Ba2DySbO6 (space group Fm-3m), Sb vacancy by r2SCAN with HSE06 band edges -> number of unpaired electrons per defect of charge +1 2
Cr1 Ga1 Ir2 (space group P4/mmm) by r2SCAN + SOC -> magnetocrystalline anisotropy constant -2.86 MJ/m³, MAE -0.98 meV per magnetic atom
Ca4MgZn (space group F-43m) by r2SCAN -> magnesium electric field gradient (V_zz) -0.40 ×10²¹ V/m², asymmetry parameter η of the Mg EFG tensor 0.00, magnitude of e²qQ/h at the Mg site 1.92 MHz, Mg NQR frequency ν_NQR (highest line) 0.575 MHz
ZrSi2O6 (space group C2/c), Nb on Zr's site by r2SCAN with HSE06 band edges -> zero-phonon line energy E_ZPL for capture of a hole by the defect with charge 0 4.19 eV, relaxation energy for hole capture in charge state 0 0.96 eV, mean phonon energy E_ph for capture of a hole by the 0 charge state 102 meV, lower bound on the Huang–Rhys factor S for hole capture in charge state 0 9.4, classical hole capture barrier (q = 0) 2.73 eV, free-to-bound emission peak (radiative hole capture, initial q = 0) 3.23 eV
Fe3 Pt13 (space group Amm2) by r2SCAN + SOC -> magnetocrystalline anisotropy constant 1.28 MJ/m³, MAE 0.64 meV per magnetic atom, magnetocrystalline anisotropy field μ₀H_A 4.3 T
Ag1 Se1 Te1 Y1 (space group P21) by r2SCAN+rVV10 and r2SCAN -> m*_pol (electron) 0.66 m_0
scheelite-type strontium molybdate (space group I41/a), Mo self-interstitial, under the most favorable growth conditions for the defect by r2SCAN with HSE06 band edges (remark: further charges may be stable) -> formation energy in the +1 charge state with the Fermi level at the valence band maximum -1.02 eV
CuZr amorphous alloy (atomic ratio Cu:Zr = 57:43) by r2SCAN (remark: a learned potential made the glass; the density missed its lab check) -> mean coordination by solid-angle shells 12.077, mean bond length by solid-angle shells 2.851 Å